Q: What does r2SCAN give for TiCu (P-6m2)?
A: The D(EF) is 1.024 states/eV per atom and the average Fermi velocity is 3.136 10⁵ m/s.

Q: What does PBE give for rhombohedral C2NbSc (R-3m, no. 166)?
A: The D(EF) is 0.155 states/eV per atom and the average Fermi velocity is 5.569 10⁵ m/s.

Q: What does PBEsol give for orthorhombic AsPRb2V (Immm, no. 71) (at 1.5 GPa)?
A: The D(EF) is 0.411 states/eV per atom, the spin polarisation of the electronic states near the Fermi level is 28.08 % and the largest atomic spin magnetic moment is 1.742 Bohr magnetons.

Task: estimate the PW91 result for δ-NTi.
Answer: D(EF) 0.428 states/eV per atom

Q: What does PBEsol give for hexagonal Ag2Ga (P-62m, no. 189) (at 3 GPa) (remark: doubtful)?
A: The D(EF) is 0.332 states/eV per atom.

Task: estimate the r2SCAN result for HfSi (Fm-3m).
Answer: D(EF) 0.239 states/eV per atom

Q: What does PBE give for rhombohedral La2O6ScTi (R-3, no. 148)?
A: The D(EF) is 0.188 states/eV per atom, the spin polarisation of the electronic states near the Fermi level is 99.90 % and the largest atomic spin magnetic moment is 0.832 Bohr magnetons.

Task: estimate the vdW-DF-cx result for tetragonal AuCdSb (P4/nmm, no. 129).
Answer: D(EF) 0.282 states/eV per atom

Q: What does PBEsol give for rhombohedral As3Mg2PPb2 (R3m, no. 160)?
A: The D(EF) is 0.117 states/eV per atom.

Q: What does r2SCAN give for hexagonal HfN (P6_3/mmc, no. 194) ((0001)-plane biaxial strain: +1%)?
A: The D(EF) is 0.252 states/eV per atom.

Q: What does PBE give for a nanosheet of S2Se2TiW (remark: doubtful)?
A: The D(EF) is 0.455 states/eV per atom.

Task: estimate the LDA result for CoNiSi (F-43m) (on the lattice of PtNiSi).
Answer: D(EF) 2.124 states/eV per atom, average Fermi velocity 1.428 10⁵ m/s, spin polarisation of the electronic states near the Fermi level -74.44 % and largest atomic spin magnetic moment 1.396 Bohr magnetons

Q: What does LDA give for trigonal AlCuNi (P3m1, no. 156)?
A: The D(EF) is 0.482 states/eV per atom and the average Fermi velocity is 5.371 10⁵ m/s.

Q: What does PBE give for rock-salt ScP (Fm-3m)?
A: The D(EF) is 0.125 states/eV per atom.

Task: estimate the r2SCAN result for monoclinic GePdPtSi (Pm, no. 6) (at 7.5 GPa).
Answer: D(EF) 0.230 states/eV per atom

Task: estimate the WC result for PtNiSi (P63/mmc) (at 2.5 GPa).
Answer: D(EF) 0.527 states/eV per atom